1. β-trisilicon tetranitride, Ge_Si–v_N complex, charge state +3, at the N site with 3 Si neighbors at 1.73 Å: r2SCAN Bader charge of one N atom 2.0 Å from the defect center -1.99 e, mean QTAIM charge q(N) of 2 atoms 2.1 Å from the centre of the defect -2.00 e, mean QTAIM charge q(N) of 3 atoms 3.0 Å from the centre of the defect -2.32 e, mean QTAIM charge q(Si) of 2 atoms 3.2 Å from the centre of the defect 2.98 e, Bader charge of one N atom 3.4 Å from the defect center -2.32 e, mean QTAIM charge q(Si) of 2 atoms 3.5 Å from the centre of the defect 3.12 e
2. TiN(100) (clean surface), surface N atom (bonded to 5 Ti, and to Hf of the adsorbate; 0.2 Å above the adsorbate-free surface's top heavy atom) beside intact adsorbed Hf(NEtMe)4, 0.56 nm⁻² coverage: r2SCAN on r2SCAN+rVV10 geometries ground-state q_Bader(N) -1.88 e, Q_Bader of N (final state, incl. core-hole charge) -1.55 e
3. bare cubic TaN(100), distorted, N atom (bonded to 2 C and Hf, and to Ta of the surface; N-C 1.47 to 1.49 Å, N-Hf 2.28 Å, N-surface Ta 2.32 Å; one of 2 alike) of intact adsorbed Hf(NEtMe)4, coverage 0.65 per nm²: r2SCAN on r2SCAN+rVV10 geometries (remark: the thin slab distorts; the surface is metastable, as it has a lower form) ground-state q_Bader(N) -1.28 e, spread of initial-state N 1s binding-energy shifts over like sites (maximum minus minimum) 0.08 eV
4. adsorbate-free Ir (111) facet, N atom (in C4H12N2Ti; bonded to 2 C and Ti, and to Ir of the surface) of the adsorbed product of the step Ti(NMe2)3* → Ti(NMe2)2* + NMe2* (earlier: Ti(NMe2)4 dissociates at its bond to NMe2), 0.98 nm⁻² coverage: r2SCAN on r2SCAN+rVV10 geometries (remark: the product may have lower forms) ground-state q_Bader(N) -1.17 e, Q_Bader of N (final state, incl. core-hole charge) -1.17 e, Bader electrons gained by the adsorbate upon core-hole creation (overestimates the charge transfer) 0.76
5. beta-gallium sesquioxide, Hf_Ga–N_O complex, charge 0, on the O site with 4 Ga at 1.87 to 2.07 Å and the Ga site with 6 O at 1.94 to 2.07 Å, atom: N with 3 Ga at 1.86 to 2.00 Å and 1 Hf at 2.10 Å, part of the defect: r2SCAN N Bader charge q (ground state) -1.64 e
6. hydroxylated monoclinic HfO2(-111), with 2.3 terminal OH and 2.3 bridging OH per nm², N atom (in C8H19N2OW; bonded to C and W, and to Hf of the surface) of the adsorbed product of the step O-W(NtBu)2(NMe2)* + H2O → O-W(NtBu)2(OH)* + HNMe2 (earlier: W(NtBu)2(NMe2)2 binds at O-H and loses NMe2 as HNMe2), coverage 0.76 per nm²: r2SCAN on r2SCAN+rVV10 geometries (remark: the product may have lower forms) ground-state q_Bader(N) -1.29 e, Q_Bader of N (final state, incl. core-hole charge) -1.18 e, Bader electrons gained by the adsorbate upon core-hole creation (overestimates the charge transfer) 0.30
7. hexagonal boron nitride, N_B–O_N complex, expt. lattice, Q = +1: r2SCAN mean QTAIM charge q(N) of 2 atoms 3.2 Å from the centre of the defect -2.22 e, mean QTAIM charge q(B) of 2 atoms 3.3 Å from the centre of the defect 2.21 e, Bader charge of one B atom 3.4 Å from the defect center 2.23 e, Bader charge of one B atom 3.6 Å from the defect center 2.22 e
8. adsorbate-free Mo (110) facet, N atom (bonded to 2 C and Hf) of intact adsorbed Hf(NEt2)4, 0.65 nm⁻² coverage: r2SCAN on r2SCAN+rVV10 geometries (remark: the hole is probably overscreened in this small cell; a charge-transfer final state, so the main line may lie higher) Q_Bader of N (final state, incl. core-hole charge) -1.19 e, Bader electrons gained by the adsorbate upon core-hole creation (overestimates the charge transfer) 0.69